Within r²SCAN-L, monoclinic Ta<sub>9</sub>Zn<sub>2</sub>Pd<sub>25</sub> (C2) (pair in the far arrangement) is found to have a density of states N(E) averaged over approximately E<sub>F</sub> ± 0.4 eV of 0.462 states/eV per atom.

Within r2SCAN, Co replacing Fe (Co<sub>Fe</sub>) (site 2 of 4) in trigonal TaNb<sub>2</sub>Fe<sub>8</sub>Al (P3m1) (sublattice concentration 1/24) is found to have a density of states N(E) averaged over approximately E<sub>F</sub> ± 0.4 eV of 0.784 states/eV per atom, a spin polarization P close to the Fermi level of 17.05 %, a M<sub>tot</sub> per cell of 47.69 Bohr magnetons and a largest on-site spin moment of 2.502 Bohr magnetons.

Within HISS, a neutral Fe-on-Al antisite (Fe<sub>Al</sub>) in cubic MnFeAl<sub>2</sub> (Fm-3m) (periodic cell with 32 atoms) is found to have a density of states N(E) averaged over approximately E<sub>F</sub> ± 0.4 eV of 0.237 states/eV per atom, a spin polarization P close to the Fermi level of -36.11 % and a largest on-site spin moment of 3.879 Bohr magnetons.

Within PBEsol, Zn replacing Ge (Zn<sub>Ge</sub>) in cubic Fe<sub>3</sub>Ge (Fm-3m) (sublattice concentration 1/8) (remark: doubtful: the average over energy may be far from the value at the Fermi level itself, and can even change the other way) is found to have a density of states N(E) averaged over approximately E<sub>F</sub> ± 0.4 eV of 0.932 states/eV per atom and a spin polarization P close to the Fermi level of -3.37 %.

triclinic TiMoSeTe<sub>3</sub> (P-1) was studied in r²SCAN+rVV10, where its density of states N(E) averaged over approximately E<sub>F</sub> ± 0.4 eV equals 0.586 states/eV per atom.

TaNiPdAu (F222) was studied in HSE12s, where its density of states N(E) averaged over approximately E<sub>F</sub> ± 0.4 eV equals 0.555 states/eV per atom, its Voigt–Reuss–Hill shear modulus equals 57.65 GPa, its polycrystalline Young's modulus (Hill) equals 159.3 GPa, its polycrystalline Poisson's ratio ν (Hill average) equals 0.381, its polycrystalline longitudinal sound velocity equals 4.428 km s⁻¹ and its transverse sound velocity v<sub>t</sub> of the polycrystalline aggregate equals 1.940 km s⁻¹.

monoclinic Ag<sub>8</sub>Al<sub>7</sub>Sn (Cm) (pair in the far arrangement) was studied in r2SCAN, where its density of states N(E) averaged over approximately E<sub>F</sub> ± 0.4 eV equals 0.270 states/eV per atom.

Br substituting for N in WC-type MoN (P-6m2) (12.5% Br) was studied in PBEsol, where its density of states N(E) averaged over approximately E<sub>F</sub> ± 0.4 eV equals 0.440 states/eV per atom.

Within PBEsol, a neutral Ir-site vacancy (V<sub>Ir</sub>) (10-fold site) in monoclinic Y<sub>5</sub>Ir<sub>3</sub> (Cc) (periodic cell with 32 atoms) is found to have a density of states N(E) averaged over approximately E<sub>F</sub> ± 0.4 eV of 0.820 states/eV per atom.

Within r2SCAN, a neutral Bi-site vacancy (V<sub>Bi</sub>) (site 1 of 2) in tetragonal Sr<sub>8</sub>ZnBi<sub>5</sub> (I-4) (periodic cell with 28 atoms) is found to have a density of states N(E) averaged over approximately E<sub>F</sub> ± 0.4 eV of 0.517 states/eV per atom.

Within LDA, Zn replacing Al (Zn<sub>Al</sub>) in triclinic In<sub>2</sub>AlSb<sub>3</sub> (P1) (sublattice concentration 1/6) is found to have a density of states N(E) averaged over approximately E<sub>F</sub> ± 0.4 eV of 0.397 states/eV per atom.

Within LDA, Se replacing O (Se<sub>O</sub>) in tetragonal CaCuO<sub>2</sub> (P4/mmm) (sublattice concentration 1/16) is found to have a density of states N(E) averaged over approximately E<sub>F</sub> ± 0.4 eV of 0.245 states/eV per atom.